When Na3Sr3Sb2Bi (10-10) in P-62m, No. 189 (d_slab = 7.1 Å) is calculated with MS1 (remark: doubtful: it includes the strain energy of another functional's geometry), the surface energy σ is 0.6 J/m².
We ran HISS on Sn6Ru4Gd in I-42m, No. 121 and found that its computed VBM–CBM gap is 0.0 eV.
When orthorhombic perovskite CoNaF3 (100) (d_slab = 8.4 Å) is calculated with HSE06 (remark: not the ground state), the computed VBM–CBM gap is 4.7 eV.
We ran r²SCAN on CsLiTeCl6 in P312 and found that its formation energy from the elements is -1.4 eV atom⁻¹.
We ran r²SCAN on a neutral lead vacancy (V(Pb)) (next to 1 S) in Pb4SSeTe2 in Pm, No. 6 (32-atom supercell) (remark: doubtful: the result may have an error that comes from the set-up or the analysis) and found that its mean radial shift ⟨Δr⟩ of the defect's first neighbours (negative if inward) is 0.361 Å.
When a film with its surfaces parallel to the (110) planes of AlAg2Ti (thickness ≈ 8 Å, Ta substituted for the outermost Ti) is calculated with r²SCAN, the work function is 4.5 eV.
We ran r2SCAN+D3(BJ) on a sheet of PdV2Te6 in C2/m (2 layers) and found that its cleavage energy E_cl is 0.5 J/m².
When a neutral titanium vacancy (V(Ti)) in MoTi2Ba3O9 in P-3m1, No. 164 (supercell size: 30 atoms, reference: pure elements) is calculated with r²SCAN, the energy of formation is 6.0 eV.
When neutral carbon at an interstitial site (C(i)) in Ga2NiFe4 in R-3m, No. 166 (supercell size: 28 atoms, reference: pure elements) is calculated with r2SCAN+rVV10 (remark: doubtful: it includes the strain energy of another functional's geometry), the energy of formation is 1.7 eV.
When a neutral nickel-on-copper antisite (Ni(Cu)) in Cu2NiPt in I4/mmm, No. 139 (32-atom supercell) is calculated with PBEsol (remark: doubtful: the cells may be in different spin or electronic states, so their differences needn't come from the stated change), the mean density of states in a window of roughly ±0.4 eV centred on E_F is 1.324 states/eV per atom.
We ran r²SCAN on Ru6Pd in C2/m, No. 12 and found that its mean density of states in a window of roughly ±0.4 eV centred on E_F is 1.069 states/eV per atom.
We ran PET-OMAD-S (machine-learned potential) on Sn substituting for Al (site 3 of 4) in Ti3Al7 in P-1 (1 in 21) and found that its energy of substitution is 0.5 eV.
We ran r²SCAN on substitutional indium on the aluminum site (In(Al)) in AlLuO3 in Imma, No. 74 (site fraction 1/8) and found that its lattice constant a is 5.226 Å, its unit cell dimension b is 7.561 Å, its unit-cell parameter c is 5.224 Å, its avg. dopant–NN distance (6 neighbors) is 2.084 Å and its per-atom volume change ΔV/V_0 is 4.064 %.
When the (010) surface of Zn5S2SeTe2 in Cm (4.0 Å film) is calculated with LDA, the computed lowest direct bandgap is 2.924 eV.
When substitutional arsenic on the oxygen site (As(O)) (site 1 of 4) in ZnCuP2O7 in C2, No. 5 (site fraction 1/28) is calculated with r2SCAN+rVV10 (remark: doubtful: it includes the strain energy of another functional's geometry), the energy of substitution is 5.8 eV.
We ran r2SCAN+D3(BJ)-ATM on a neutral Pd vacancy in MgPdCuO4 in Imma (28-atom cell) and found that its total magnetic moment per cell is 8 Bohr magnetons and its maximum local spin moment is 1.002 Bohr magnetons.